First-principles data

| crystal | system | theory | remark | result |
|---|---|---|---|---|
| junction of two bcc Mo(001) electrodes separated by C at 6.7 atoms per nm² | bottom layer named first, in-plane close-packed directions parallel | RPBE | the same calculation in r2SCAN missed its lab check; an idealized interface | W<sub>sep</sub> at the weakest cut 3.85 J/m2 |
| [1-100] symmetric tilt grain boundary with (11-25) boundary plane in hcp Zr | - | RPBE | not checked against measurements; the work of separation may be too high; may not be converged; may depend on the cell's size; the boundary is a wide layer | work of separation into two free surfaces 2.72 J/m2 |